First-principles data

We ran RPBE-D3//r2SCAN+rVV10 on RuO4 adsorbed on the α-cristobalite SiO2 (101) surface (4.9 single silanols nm⁻²) (molecular adsorption, coverage 0.61 nm⁻²) (remark: the same calculation in r2SCAN+rVV10 missed its lab check) and found that its ΔE_ads (negative means binding) is -0.40 eV.